Calculated properties

Task: estimate the LAK on r²SCAN geometries result for an O atom (bonded to 1 In, 1 Ga and 2 Zn; 2.62 Å from the defect) at an O vacancy holding one H (charge +1; as H on metal; the missing O was bonded to 1 In and 3 Zn; nearest metals Zn at 1.8 Å, Zn at 2.0 Å, In at 2.2 Å, Zn at 2.6 Å and Ga at 3.3 Å) in amorphous-phase InGaZnO$_4$ (remark: such values missed their lab check; a learned potential made the glass).
Answer: ¹⁷O NMR quadrupolar coupling parameter C_Q 2.29 MHz